fluorinated wurtzite ZnO(10-10) with 11.9 F/nm², reaction Zn(py)2* + 2 F* → Zn vacancy + ZnF2(py)2(g) (py = pyridine) at a top Zn atom (originally bonded to 4 F and 1 O), 1.34 nm² supercell by RPBE//r2SCAN+rVV10 (remark: not checked against measurements; the surface is metastable, as it has a lower form) -> energy required for desorption of the etch product 0.33 eV
fluorinated monoclinic HfO2(-111) surface at a F coverage of 18.3 nm⁻², reaction Hf* + 4 F* → Hf vacancy + HfF4(g) at a top Hf atom (originally bonded to already come out onto the surface, 6.3 Å from its site, and has 6 F), rebuilt surface geometry, in-plane cell area 1.31 nm² by RPBE//r2SCAN+rVV10 (remark: not checked against measurements; the surface has many rebuilt forms, and lower ones may exist; the surface is metastable, as it has a lower form) -> energy required for desorption of the etch product 1.04 eV
α-AlF3(01-12) (CN = 5 site), reaction AlI* + 2 F* → Al vacancy + AlF2I(g) at a top Al atom (originally bonded to 5 F), 1.92 nm² supercell by rev-vdW-DF2//r2SCAN+rVV10 (remark: not checked against measurements; a state may be metastable) -> energy required for desorption of the etch product 4.10 eV
fluorinated α-Al2O3(0001), with 10.2 F per nm², reaction Al(py)* + 3 F* → Al vacancy + AlF3(py)(g) (py = pyridine) at a top Al atom (originally bonded to 3 F and 3 O), in a rebuilt form of the surface, 1.37 nm² cell by rev-vdW-DF2//r2SCAN+rVV10 (remark: not checked against measurements; a state may be metastable; the starting site has a lower form; the surface has many rebuilt forms, and lower ones may exist) -> energy required for desorption of the etch product 4.46 eV
surface-fluorinated β-Ga2O3(010), 11.6 F nm⁻², reaction Ga(OCH3)2* + F* → Ga vacancy + GaF(OCH3)2(g) at a top Ga atom (originally bonded to 3 F and 2 O), 1.37 nm² supercell by r2SCAN+rVV10 (remark: not checked against measurements; the surface is metastable, as it has a lower form) -> energy required for desorption of the etch product 5.69 eV
5-fold site on the ScF3(100) surface, reaction Sc(NH3)2* + 3 F* → Sc vacancy + ScF3(NH3)2(g) at a top Sc atom (originally bonded to 5 F), 1.62 nm² supercell by rev-vdW-DF2//r2SCAN+rVV10 (remark: not checked against measurements; a state may be metastable; the vacancy's form may be peculiar to r2SCAN+rVV10) -> energy required for desorption of the etch product 4.75 eV
MgCl2(10-14), reaction Mg(CF3COO)* + Cl* → Mg vacancy + MgCl(CF3COO)(g) at a top Mg atom (originally bonded to 5 Cl), 1.56 nm² cell by rev-vdW-DF2//r2SCAN+rVV10 (remark: not checked against measurements) -> energy required for desorption of the etch product 2.95 eV
fluorinated monoclinic HfO2(-111) surface at a F coverage of 18.3 nm⁻², reaction Hf(Me2amd)* + 3 F* → Hf vacancy + HfF3(Me2amd)(g) (Me2amd = N,N'-dimethylacetamidinate) at a top Hf atom (originally bonded to already come out onto the surface, 6.3 Å from its site, and has 6 F), rebuilt surface geometry, in-plane cell area 1.31 nm² by r2SCAN+rVV10 (remark: not checked against measurements; the surface has many rebuilt forms, and lower ones may exist; the surface is metastable, as it has a lower form) -> energy required for desorption of the etch product 3.08 eV
Mo(110) with an adatom, reaction Mo(CO)5* → Mo(CO)5(g) at the added Mo atom (originally bonded to 4 Mo), 1.75 nm² cell by rev-vdW-DF2//r2SCAN+rVV10 (remark: not checked against measurements; a ligand lies nearer to the terrace than to the adatom; a state may be metastable) -> energy required for desorption of the etch product 6.54 eV
F-terminated bixbyite In2O3(111) (3.4 F nm⁻²), reaction InI* + 2 F* → In vacancy + InF2I(g) at a top In atom (originally bonded to 3 O and 3 F), 1.78 nm² supercell by HSE06-D3(BJ)//r2SCAN+rVV10 (remark: not checked against measurements) -> energy required for desorption of the etch product 5.98 eV
LaF3(0001), reaction La(OCH3)3* → La vacancy + La(OCH3)3(g) at a top La atom (originally bonded to 9 F), 1.33 nm² cell by r2SCAN+rVV10 (remark: not checked against measurements) -> energy required for desorption of the etch product 6.59 eV
(10-14) NiCl2 surface, reaction NiH* + Cl* → Ni vacancy + NiHCl(g) at a top Ni atom (originally bonded to 5 Cl), 1.44 nm² supercell by RPBE//r2SCAN+rVV10 (remark: not checked against measurements; a state may be metastable) -> energy required for desorption of the etch product 1.72 eV